With DFT-PBE, we obtain for Fe5Co2PdNi2 (space group P4/mmm) (at 4 GPa) a N(E) within ~0.2 eV of EF of 1.128 states/eV per atom, a spin polarization near the Fermi level of -73.58 % and a highest spin moment of any atom of 2.854 μB. With DFT-PBEsol, we obtain for ZrTiTaN3 (space group P3m1, no. 156) a N(E) within ~0.2 eV of EF of 0.400 states/eV per atom. With rSCAN, we obtain for a 2D sheet of NbSSe a N(E) within ~0.2 eV of EF of 0.879 states/eV per atom. With DFT-PBEsol, we obtain for TiTaSi4 (space group F222, no. 22) (+1.5% strain applied along the [100] axis) a N(E) within ~0.2 eV of EF of 0.252 states/eV per atom, an E_strained − E_unstrained of 3.418 meV per atom and a uniaxial stress σ (positive in tension) of 5.177 GPa.